Calculated properties

amorphous InGaZnO4 generated with a cooling rate of 3 K/ps, O atom (bonded to 3 In and 1 Ga at 1.91 to 2.23 Å), defect-free, quenched sample 2 / r2SCAN meta-GGA (remark: such values missed their lab check; a learned potential made the glass) / quadrupole coupling C_Q of ¹⁷O -2.40 MHz / field-gradient asymmetry η 0.52